{"formula": "Pb4SeS2Te", "sg": "C2/m", "xc": "r²SCAN+rVV10+SOC", "energy of formation [eV/atom]": -0.53}
{"formula": "WTi3", "sg": "Cmmm", "xc": "HSE06 hybrid DFT", "energy of formation [eV/atom]": 0.14}
{"formula": "MgCd₄Hg₃Te₈", "sg": "#156", "xc": "GGA-PBEsol", "energy of formation [eV/atom]": -0.34}
{"formula": "Au3Si", "sg": "Pmmm", "xc": "DFT-LDA", "remark": "doubtful: it includes the strain energy of another functional's geometry", "energy of formation [eV/atom]": 0.06}
{"formula": "TiTe₃ (titanium tritelluride)", "sg": "#11", "xc": "r²SCAN+D3(BJ)", "energy of formation [eV/atom]": -0.58}
{"formula": "PbGe₇", "sg": "#121", "xc": "r2SCAN meta-GGA", "energy of formation [eV/atom]": 0.09}
{"formula": "Co6N", "sg": "P-31m", "xc": "r2SCAN meta-GGA", "energy of formation [eV/atom]": 0.09}
{"formula": "RaAuSF", "sg": "#129", "xc": "PET-MAD-S 1.6 (machine-learned potential)", "energy of formation [eV/atom]": -2.07}
{"formula": "Cd₂HgZnS₄", "sg": "#8", "xc": "DFT-LDA", "remark": "doubtful: it includes the strain energy of another functional's geometry", "energy of formation [eV/atom]": -0.59}
{"formula": "RbLiZnO2", "sg": "I-4m2", "xc": "r2SCAN meta-GGA", "energy of formation [eV/atom]": -1.72}
{"formula": "BaZnIn", "sg": "C2/m", "xc": "OFR2", "remark": "doubtful: it includes the strain energy of another functional's geometry", "energy of formation [eV/atom]": -0.39}
{"formula": "In₂GaTe₃", "sg": "#164", "xc": "PET-MAD-S 1.6 (machine-learned potential)", "energy of formation [eV/atom]": -0.35}